Calculated properties

formula & space group & method & Debye characteristic temperature from elastic data [K] \\
\hline
NbPtAg$_{4}$ & P2/m & r2SCAN & 178.8 \\
Sr$_{3}$SiS & Imma & MACE-MPA-0 (machine-learned potential) & 165.7 \\